Simulation summary

At the r²SCAN level, intermetallic Hf$_2$Co$_2$PdAl$_5$ in P4/mbm, #127 shows a field gradient Vzz (Hf) of -31.7 ×10²¹ V/m², a field gradient's asymmetry (Hf) of 0.11, a quadrupole coupling size (Hf) of 2582 MHz, a highest NQR line (Hf) of 553 MHz, a field gradient Vzz (Co) of 3.08 ×10²¹ V/m² and a field gradient's asymmetry (Co) of 0.24.

According to r²SCAN, silver platinum oxide (AgPtO$_2$) in C2/m, #12 has a field gradient Vzz (Ag) of 13.1 ×10²¹ V/m² and a field gradient's asymmetry (Ag) of 0.96.